Calculated properties

Crystal, Theory, Remark, Result
bond scission of adsorbed RuO2 that gives RuO* and O* on ruthenium (0001), harmonic transition-state theory on optB88-vdW//rev-vdW-DF2, the same calculation in rev-vdW-DF2 missed its lab check on barriers, "log10 of the forward rate constant in s⁻¹ (200 °C) 10.8; log10 of the forward rate constant in s⁻¹ (300 °C) 11.2; log10 of the forward rate constant in s⁻¹ (400 °C) 11.5; log10 of the backward rate constant in s⁻¹ (300 °C, per site at unit coverages) 7.0; log10 of the reaction probability per collision from the gas (300 °C) 0.0"
the reaction NBN* → BN* + N* on Mo(110), harmonic transition-state theory on rev-vdW-DF2, this method missed its lab check on barriers, "log10 of the forward rate constant in s⁻¹ (200 °C) 2.9; log10 of the forward rate constant in s⁻¹ (300 °C) 4.8; log10 of the forward rate constant in s⁻¹ (400 °C) 6.0; log10 of the backward rate constant in s⁻¹ (300 °C, per site at unit coverages) 2.6"